Simulation summary

polar orthorhombic (Pca21) HfO2 with Yb on 18.8% of the cation sites and compensating vacancies on 4.69% of the O sites, stress-free, one quasi-random Hf26Yb6O61 cell | r2SCAN+rVV10 (remark: the polar phase is strongly distorted; a more distorted form of the stress-free polar phase is lower) | mean static permittivity (at fixed strain): 23.9 | static permittivity along the long axis a (at fixed strain): 20.2 | static permittivity along b (at fixed strain): 23.8 | static permittivity along the polar axis c (at fixed strain): 27.6
RuAl(110) (clean surface), surface Al atom (bonded to 6 Ru and 3 Al, and to S of the adsorbate; level with the adsorbate-free surface's top heavy atom) beside reacted H2S (split into S (on Al and Ru) and 2 × H (on Ru)), adsorbate coverage of 1.00 per nm² | RPBE ΔSCF on r2SCAN+rVV10 geometries (remark: its lab check passed, but had no case like this; its calibration, in a metal, may not carry over; other products may be lower) | core-level Al 2p3/2 binding energy (from the Fermi level, calibrated to one measured line): 72.21 eV
polar orthorhombic (Pca21) Hf<sub>0.5</sub>Zr<sub>0.5</sub>O<sub>2</sub> with Te on 12.5% of the cation sites, fully relaxed Hf<sub>14</sub>Zr<sub>14</sub>Te<sub>4</sub>O<sub>64</sub> supercell, one special quasi-random structure | PBEsol | mean static permittivity (at fixed strain): 28.3 | static permittivity along the long axis a (at fixed strain): 28.4 | static permittivity along b (at fixed strain): 30.3 | static permittivity along the polar axis c (at fixed strain): 26.1
ZB GaAs, P<sub>Ga</sub>, q = +1, S = 1/2, n<sub>def</sub> = 1 × 10²⁰ cm⁻³, no scattering by free electrons or holes | HSE06 (partly with r2SCAN force constants) + T-matrix and Boltzmann transport (remark: the same calculation in r2SCAN missed its lab check on dopants that give free carriers; the defect's scattering is probably a little low; leaves out scattering by the defect's spin or reorientation; from a small supercell, whose images affect the defect strongly) | mean phonon-defect scattering rate (0.5 THz): 0.70 ns⁻¹ | mean phonon-defect scattering rate (1 THz): 30 ns⁻¹ | mean phonon-defect scattering rate (1.5 THz): 200 ns⁻¹ | mean phonon-defect scattering rate (2 THz): 93 ns⁻¹ | mean phonon-defect scattering rate (3 THz): 49 ns⁻¹ | mean phonon-defect scattering rate (4 THz): 29 ns⁻¹
amorphous In-Ga-Zn-O (In:Ga:Zn = 2:1:2), In atom (neighbours O at 2.04, 2.14, 2.14, 2.27 and 2.29 Å; nearest metal In at 3.28 Å; 2.6 Å from the defect) at an O vacancy (charge +1; the missing O was bonded to 2 In, 1 Ga and 1 Zn; nearest metals Zn at 1.9 Å, In at 2.2 Å, Ga at 2.4 Å, In at 2.6 Å and Zn at 3.1 Å) | HSE06 on r2SCAN geometries (remark: not checked against measurements; a learned potential made the glass; it may ionize in a larger cell; this method's Ga and In couplings were 30 to 70% too small in two measured radicals; the isotropic part lacks core polarization; this form is never the stable one in HSE06) | isotropic ¹¹⁵In hyperfine coupling: 282 MHz | principal ¹¹⁵In hyperfine value (smallest in size): 275 MHz | principal ¹¹⁵In hyperfine value (middle in size): 276 MHz | principal ¹¹⁵In hyperfine value (largest in size): 295 MHz
aqueous cleavage of the Si-N bond of Si(OH)3-N(SiH3)2 (a cluster model of silicon nitride) by NH2OH (by its O), 1 M etchant, 3 more waters treated explicitly, associative channel | PBE0-D3(BJ)/SMD//B3LYP-D4 (remark: this method missed its lab check; ωB97M-V's Si-N barriers are far below those from measured etch rates) | Gibbs energy barrier at 25 °C (largest rise from the reactants or any minimum reached first): 76.4 kJ/mol | log10 of the Eyring rate per bond in s⁻¹ (25 °C, 1 mol/L of etchant): -0.6
amorphous Ga<sub>2</sub>O<sub>3</sub> (a-Ga<sub>2</sub>O<sub>3</sub>), O atom (bonded to 3 Ga; 2.67 Å from the defect) (the lower in coupling of 2 such) at an O vacancy holding two H (charge 0; as two H on metals; the missing O was bonded to 3 Ga; nearest metals Ga at 1.8 Å, Ga at 1.8 Å, Ga at 2.5 Å, Ga at 3.1 Å and Ga at 3.5 Å) | LAK on r2SCAN geometries (remark: such values missed their lab check; a learned potential made the glass) | quadrupole coupling C_Q of ¹⁷O: -5.87 MHz
bare NiSi(010), in the setting Pnma, whose b is the shortest axis, C atom (bonded to H, N and 2 C; one of 2 alike) of intact adsorbed SiH3(NiPr2), coverage 0.89 per nm² | r2SCAN ΔSCF on r2SCAN+rVV10 geometries (remark: its lab check passed, but had no case like this; the thin slab distorts; the surface is metastable, as it has a lower form) | core-level C 1s binding energy (from the Fermi level, calibrated to one measured line): 286.21 eV
bare wz-ZnO(10-10), reaction Zn* + 2 HCl(g) + THF(g) → Zn vacancy holding 2 H + ZnCl2(THF)(g) at a top Zn atom (originally bonded to 3 O), 1.34 nm² supercell | rev-vdW-DF2//r2SCAN+rVV10 (remark: not checked against measurements) | overall reaction energy per atom removed: -1.92 eV
gas-phase ion-pair formation e⁻ + SnMe(OMe) → SnMe⁺ + OCH3⁻ + e⁻ | CCSD(T)//ωB97X-D3(BJ) (remark: not checked against measurements) | thermochemical threshold energy at 0 K: 8.69 eV
B<sub>4</sub>C [Cm], Cl<sub>C</sub>, at the 2a Wyckoff position with 4 B nearest neighbours, average distance 1.56 Å | r2SCAN | unpaired electrons (charge +3): 0.0 | unpaired electrons (charge +2): 1 | unpaired electrons (charge +1): 0.0 | unpaired electrons (charge 0): 1 | unpaired electrons (charge -2): 1 | local moment on the Cl atom (charge +2, in its PAW sphere): 0.00 μB
CH<sub>2</sub>CH<sub>2</sub>OH(ads) → CH<sub>2</sub>CHOH(ads) + H(ads) on the Rh(111) surface | r2SCAN+rVV10//rev-vdW-DF2 (remark: the same calculation in rev-vdW-DF2 missed its lab check; the slab's lower magnetic state isn't used) | activation barrier from the adsorbed reactant: 0.52 eV
Cu<sub>2</sub>O(100) slab with 5.6 bridge-bonded OH per nm² (native Cu oxide model), reaction TiCl4 → TiCl3* + Cl* (with one of the surface's OH pulled off it and onto the Ti, so that the unit has no bond to the surface), 1.43 nm² surface unit cell, gas-phase pressure of 10 Pa | transition-state theory on r2SCAN+rVV10 (remark: this method missed its lab check on sticking probabilities; a product has no bond to the surface, and might desorb; includes a rearrangement of the surface; the product can fall back, so it assumes a further step that takes 1 s) | log10 of the net rate per site in s⁻¹, ignoring competing reactions (150 °C): 4.1 | log10 of the net rate per site in s⁻¹, ignoring competing reactions (250 °C): 3.3 | log10 of the net rate per site in s⁻¹, ignoring competing reactions (350 °C): 1.0 | log10 of the net rate per site in s⁻¹, ignoring competing reactions (450 °C): -0.8
Al(C2H5)3 adsorbed on Al-terminated θ-CuAl2(001) precovered with 1.1 acac per nm², 1.83 nm² cell, acac: acetylacetonate | rev-vdW-DF2 (remark: this method missed its lab check on clean surfaces; the surface itself rearranges; it may split as it lands; the clean surface's cell may differ in width) | change in adsorption energy from the clean surface (positive if weaker): -0.21 eV
amorphous gallium-zinc oxide (2:1 Ga:Zn), nearest metal to an H on metal at an O vacancy holding one H (charge -1; with two electrons trapped on metals) | LAK on r2SCAN geometries (remark: such values missed their lab check; a learned potential made the glass; most sites are probably less stable than at charge +1) | size of the quadrupole coupling C_Q of ⁷¹Ga (mean over 4 sites where that is Ga): 23.0 MHz | size of the quadrupole coupling C_Q of ⁷¹Ga (lowest of 4 sites where that is Ga): 12.6 MHz | size of the quadrupole coupling C_Q of ⁷¹Ga (highest of 4 sites where that is Ga): 39.9 MHz | scatter (1σ) of the size of the quadrupole coupling C_Q of ⁷¹Ga (over 4 sites where that is Ga): 12.0 MHz
wurtzite AlN, P<sub>i</sub> | r2SCAN with HSE06 band edges (remark: a lower state may be missing) | zero phonon line (electron capture at charge +1): 3.08 eV | relaxation energy (electron capture at charge +1): 2.90 eV | mean phonon energy (electron capture at charge +1): 44 meV | lower bound on the Huang Rhys factor (electron capture at charge +1): 66.4 | classical barrier to nonradiative capture (electron capture at charge +1): 0.00 eV
Lu,Nb-codoped polar orthorhombic ZrO<sub>2</sub> (Pca2₁) with 12.5% Lu and 12.5% Nb on the cation sites, cell and ions relaxed to zero stress, single Zr<sub>24</sub>Lu<sub>4</sub>Nb<sub>4</sub>O<sub>64</sub> SQS cell, single-domain state, 1 along the long axis, 3 along P measured from the fluorite phase | LDA (remark: not checked against measurements) | elastic constant C11: 380 GPa | elastic constant C22: 379 GPa | elastic constant C33: 357 GPa | elastic constant C23: 128 GPa | elastic constant C13: 120 GPa | elastic constant C12: 155 GPa
BMe3 adsorbed on hydroxylated monoclinic ZrO2(-111), with 4.5 bridging OH per nm², coverage 0.75 per nm², intact | r2SCAN+rVV10 (remark: a bond of the surface opens) | shortest bond from adsorbate C to surface Zr: 2.85 Å | shortest bond from adsorbate B to surface O: 1.58 Å | largest change in B-C bond length on adsorption: 0.093 Å | largest change in C-H bond length on adsorption: 0.016 Å
CO adsorbed on bare monoclinic HfO2(001), coverage 0.95 per nm², intact | RPBE-D3//r2SCAN+rVV10 (remark: the surface is metastable, as it has a lower form; a bond of the surface opens) | adsorption energy (negative if bound): -0.71 eV
fragmentation of gaseous SiH<sub>2</sub>(NH<sub>2</sub>) into SiH<sub>2</sub> and NH<sub>2</sub>⁻ upon electron capture | CCSD(T)//ωB97X-D3(BJ) (remark: not checked against measurements) | thermochemical threshold energy at 0 K: 2.68 eV
Mo(110) (clean surface), intact adsorbed pyridine, adsorbate coverage of 0.89 per nm² | r2SCAN on r2SCAN+rVV10 geometries | work function with the adsorbate: 4.06 eV
an extra K atom in amorphous Nb2O5, charge +1, mean over cells' lowest sites | r2SCAN (remark: this method missed its lab check; a learned potential made the glass) | distance from K to its nearest atom: 2.62 Å
amorphous InGaZnO4 of low density (5.53 g/cm³), Zn atom (bonded to 4 O; 2.89 Å from the defect) at interstitial H (charge -1; as a hydroxyl; nearest metals Ga at 2.4 Å, In at 2.8 Å, In at 2.8 Å, Ga at 2.9 Å and Zn at 2.9 Å) | HSE06 on r2SCAN geometries (remark: such values missed their lab check; a learned potential made the glass; it may ionize in a larger cell; metals trap two of the electrons, and in HSE06 such forms are almost never as stable as charge +1; includes a lasting rearrangement of the glass; the sign means little, as η is near 1) | quadrupole coupling C_Q of ⁶⁷Zn: 19.0 MHz
short-circuited Ru(0001)/Pca2_1-Hf<sub>0.5</sub>Zr<sub>0.5</sub>O<sub>2</sub>(111)/Ru(0001) heterostructure, 6 cation planes thick, ordered alloy, hcp Ru strained to fit the film, abrupt single-domain model, polarization counted from cubic fluorite, with Ta in place of all the outermost cations and 1/2 O added for each outermost cation at its top interface, polarized away from the top interface | TASK on r2SCAN+rVV10 geometries (remark: not checked against measurements) | shift of the top interface's electron barrier from the stoichiometric interface's: -0.71 eV